Calculated properties

Q: What does r2SCAN+U give for orthorhombic Cs$_{7}$Co$_{2}$O$_{6}$(O$_{2}$)$_{2}$ (Fmmm, #69)?
A: The total magnetic moment per atom is 0.58 μB/atom.